crystal	space group	case	method	remark	result	expt.
Hg₃MgSTe₃	R3m, rhombohedral	-	r²SCAN	-	density 6.612 g/cm3; mean distance to the closest neighbouring atom 2.724 Å; cell parameter a 4.529 Å; lattice parameter c 44.15 Å; ⟨d_NN⟩ (Hg site, 4-fold coordination) 2.770 Å	-
Bi₂SnHg	Fm3̄m, cubic	at 3 GPa	HLE17	-	theoretical VBM–CBM gap 0.0 eV	-
ZrSeTe	I2₁2₁2₁, orthorhombic	+1% uniaxial strain along [010], other dimensions held	HSE06	-	mean distance to the closest neighbouring atom 2.604 Å; d_min(Se–first shell) 2.530 Å; longest center-to-vertex distance in the Se coordination polyhedron 2.530 Å	-
ScCoY₃S₇	P6₃, hexagonal	on the lattice of Y3CoAlS7	PBEsol	-	near-Fermi-level density of states (DOS, window half-width ≈ 0.4 eV) 0.213 states/eV per atom; spin polarization near E_F 49.65 %; maximum site-projected spin moment 0.776 Bohr magnetons	-
Cd2Hg3ZnS6	P3m1	-	B1WC	-	theoretical direct band gap 1.153 eV	-
C₁₄H₁₀Cl₄FeO₂S₇	P1̄, triclinic	-	r2SCAN+D3(BJ)	without LO-TO splitting	highest Γ-point phonon frequency 3186 cm-1	-
CdSb₂	P3̄m1, trigonal	-	HSE06	doubtful	average Fermi velocity 9.319 10⁵ m/s	-
Ge7Si	P-4m2	+2% uniaxial strain along [100]	rev-vdW-DF2	-	strain-induced change in total energy 2.518 meV per atom; stress along the uniaxial loading direction (positive for tension) 1.909 GPa	-
Ga₄ZnAu₃Sr₂	P4̄m2, tetragonal	-	LDA	-	near-Fermi-level density of states (DOS, window half-width ≈ 0.2 eV) 0.444 states/eV per atom	-
AlMn₄W	F4̄3m, cubic	-	PBEsol+SOC	doubtful	magnetic moment per atom 0.2 μB/atom	-
Ni₄PtPdB₂	Amm2, orthorhombic	+0.8% biaxial strain in the (001) plane	r2SCAN+rVV10	-	atomic volume 10 Å^3/atom	-
MgZrPdCd	F-43m	-	PBEsol+DMFT	-	largest lasting magnetic moment of any d shell in the paramagnetic regime 0.000 Bohr magnetons; maximum equal-time d-shell moment 0.696 Bohr magnetons; m*/m_band 1.004	-
VFe3	I4/mmm	-	r²SCAN	doubtful	magnetic moment per atom 1.5 μB/atom	-
ZrPt₃TeSe₇	P3m1, trigonal	at 1.5 GPa	r2SCAN+D3(BJ)	-	cell parameter a 3.770 Å; lattice parameter c 21.25 Å; density 8.616 g/cm3; mean distance to the closest neighbouring atom 2.572 Å; d_min(Se–first shell) 2.513 Å; longest center-to-vertex distance in the Se coordination polyhedron 2.688 Å	-
B2 CdAg	-	+0.75% biaxial strain in the (001) plane	PET-OMat-S (machine-learned potential)	without LO-TO splitting	highest Γ-point phonon frequency 122 cm-1	-
AlCo₃Mn₅Nb₃	P3m1, trigonal	-	r²SCAN	-	enthalpy of formation 0.0 eV atom⁻¹	-
Hg6TeS5	P31m	-	HSE06	-	theoretical direct band gap 0.306 eV; harmonic average of the effective mass of holes over crystal directions 0.096 m0	-
Au6InSb	Pmm2	-3% uniaxial strain along [100]	r²SCAN	-	cell parameter a 4.806 Å; unit-cell edge length b 6.080 Å; lattice parameter c 5.172 Å; density 15.58 g/cm3; mean distance to the closest neighbouring atom 2.937 Å; d_min(Sb–first shell) 2.964 Å	-
wurtzite magnesium selenide	-	-1.5% uniaxial strain along [11-20]	r²SCAN	-	harmonic average of the effective mass of holes over crystal directions 0.624 m0; strain-induced change in total energy 0.943 meV per atom; stress along the uniaxial loading direction (positive for tension) -0.760 GPa	-
AlNiTlF₆	P312, trigonal	-	mBJ	-	maximum site-projected spin moment 1.869 Bohr magnetons	-
NiRbO₆I	P312, trigonal	-	r²SCAN	doubtful	electron band mass 3.23 m0	-
Al₃Mo₄	Fmmm, orthorhombic	-	PBEsol	-	lowest zone-center optical phonon frequency (negative if imaginary) 36.90 cm-1	-
Al₂Ru	I4/mmm, tetragonal	-0.75% biaxial strain in the (100) plane	SCAN	-	strain-induced change in total energy 1.484 meV per atom; mean in-plane stress (negative in compression) -2.777 GPa	-
zinc tantalate (ZnTa₂O₆)	C2, monoclinic	+1.2% biaxial strain in the (001) plane	HSE06	-	theoretical VBM–CBM gap 5.4 eV	unstrained ZnTa2O6 (Pbcn): band gap = 4.36 eV
AgCaTeF	P4/nmm, tetragonal	-1% uniaxial strain along [001]	PBEsol	-	electron band mass 0.22 m0	-
ZnMgSe₂	Pmm2, orthorhombic	-	PBEsol	doubtful: it relaxed to a cell whose proportions differ from the given one's by over 8%	ΔE vs. I4̄2d order 5.135 meV per atom	-
IrCrHf₂	P4/mmm, tetragonal	-	PBEsol	without LO-TO splitting	highest Γ-point phonon frequency 238 cm-1	-
In4TeS3	C2/m	Cm order with 50% unlike pairs	HSE06	-	theoretical VBM–CBM gap 1.7 eV	-
Al₄Mo	I4/m, tetragonal	-	optB88-vdW	-	near-Fermi-level density of states (DOS, window half-width ≈ 0.2 eV) 0.536 states/eV per atom	-
Sn₃CdO₄	I4mm, tetragonal	at 2 GPa	r2SCAN+D3(BJ)	-	atomic volume 16 Å^3/atom	-
AlPdSr₂	R3m, rhombohedral	-	PBEsol	-	Debye temperature derived from elastic moduli 134.7 K	-
Pd₄MnW	P4/mmm, tetragonal	-	PET-OMat-S (machine-learned potential)	not the ground state	atomic volume 15 Å^3/atom	-